Simulation summary

formula; space group; case; method; surface energy [J/m2]
YLuO3; R3c; (11-20) surface, 5.7 Å film; r2SCAN+D3(BJ); 1.5